DFT results

| formula | symmetry | system | method | remark | substitutional energy [eV] |
|---|---|---|---|---|---|
| Sr4SiGe3 | Pmm2 | Zn-for-Ge substitution (site 3 of 3), 1 of 12 replaced | DFT (r2SCAN) | - | 0.76 |
| Zr5RuSb3 | P63/mcm | Pb-for-Sb substitution, 1 of 12 replaced | PET-MAD-S 1.6 (machine-learned potential) | - | 0.80 |
| Sc4Rh2PdZn | R-3m | Ti-for-Sc substitution (next to 1 Pd, 4 Rh and 3 Zn), 1 of 16 replaced | DFT (r2SCAN) | - | 0.62 |
| L12 MnNi3 | Pm-3m | Pb-for-Mn substitution, 1 of 8 replaced | DFT (LDA) | doubtful: it includes the strain energy of another functional's geometry | 0.79 |
| Hf2Ti3Nb3C4 | P3m1 | P substituting for C (site 3 of 4), 1 in 16 | DFT (r2SCAN) | - | 1.17 |
| CaC2-type yttrium dicarbide | - | P-for-C substitution, 1 of 16 replaced | optB88-vdW | doubtful: it includes the strain energy of another functional's geometry | 0.73 |
| InGa5Sb6 | P-4m2 | Hg-for-Ga substitution (site 3 of 3), 1 of 10 replaced | DFT (r2SCAN) | - | 1.01 |
| CaGa4O7 | C2/c | P-for-O substitution (site 1 of 4), 1 of 14 replaced | DFT (r2SCAN) | - | 5.70 |